crystal  symmetry  system  functional  remark  result
CaLa₃In₁₂  P4/mmm  -  DFT-r2SCAN  -  DOS near EF (about ±0.4 eV) 0.481 states/eV per atom
BeCdSe₂  I4̄2d  neutral cadmium monovacancy, 32 atoms/cell  HSE12s  -  calculated widest gap in the density of states around EF 1.603 eV; calculated E_LUMO − E_HOMO 0.593 eV; total spin magnetic moment of the cell 2 μB; maximum site-projected spin moment 0.316 μB
La₆P₅S  C2/m  neutral phosphorus monovacancy (site 2 of 3), 36-atom supercell, referenced to the pure elements  SG4  doubtful: it includes the strain energy of another functional's geometry  ΔEf 3.40 eV
YV₂Pd₉  P4/mmm  indium incorporated on the palladium sublattice (site 2 of 4), 1/18 substitution  DFT-PBEsol  -  DOS near EF (about ±0.4 eV) 0.758 states/eV per atom; spin polarization near EF 75.21 %; total spin magnetic moment of the cell 6.107 μB; maximum site-projected spin moment 1.462 μB